CsHSe in R3m, neutral H vacancy, 36-atom cell; DFT (LDA); net spin moment of the cell: 1 μB; largest spin moment on one atom: 0.800 μB
BaO6Cl2(010) surface in Fdd2, film 6.7 angstroms in thickness; DFT-PBEsol; electron affinity: 2.0 eV
ordered SnSe1.5Te0.5 in Pm, two-dimensional structure, 1L; HSE06+D3 (remark: doubtful); ionization energy: 6.0 eV
AlNiFeTi in F-43m; DFT-r2SCAN; lattice constant a: 5.838 Å
NiGaAlO4 in Imma, Cd substituting for Ga, 1 in 4; DFT-r2SCAN (remark: not the ground state); lattice constant a: 5.764 Å; lattice constant b: 5.788 Å; lattice constant c: 8.316 Å; mean distance from the doped site to its 4 nearest neighbours: 2.096 Å; change in volume per atom: 2.906 %
NbInO4 in P2/c, antimony at the indium position, 1 in every 4 substituted; B3PW91; calculated widest gap near the Fermi level: 3.040 eV; calculated gap between filled and empty levels: 3.040 eV
Sn7GeSi6 in R3m, Pb substituting for Sn (site 6 of 7), 1 in 21; DFT-HSE06; density of states within about 0.4 eV of the Fermi level: 0.104 states/eV per atom
Cu2NiMn(100) surface in I4/mmm, film 3.5 angstroms in thickness; DFT-r2SCAN (remark: doubtful: it includes the strain energy of another functional's geometry); surface energy: 1.8 J/m2
Sn4CuCo2(10-11) surface in R-3m, film 3.5 angstroms in thickness; MACE-MPA-0 (machine-learned potential); surface energy: 0.8 J/m2
ThCr2Si2-type TbFe2Ge2 in I4/mmm, (100) surface, 5.9 Å film; HSEsol (remark: doubtful: it includes the strain energy of another functional's geometry); surface energy: 0.9 J/m2
SiS2 in P42/nmc; r2SCAN+D3(BJ); mean electron effective mass: 0.39 m_e
AgLaMg in P-62m; DFT-r2SCAN; lattice constant a: 7.854 Å; lattice constant c: 4.409 Å; density: 5.733 g/cm³; mean distance to the nearest neighbour: 3.037 Å; mean distance from La to its 11 nearest neighbours: 3.420 Å; vs expt.: a = 7.888 Å (ZrNiAl type)